DFT results

crystal & functional & remark & segregation energy from the Ru lattice interior, most stable bulk site as reference (negative = stable segregation) [eV] \\
\hline
Si diffusion along the symmetric tilt grain boundary of hcp Ru with boundary plane (10$\bar{1}$3) and tilt axis [1$\bar{2}$10] & GGA-PBEsol & the same calculation in r2SCAN missed its lab check & -0.72 \\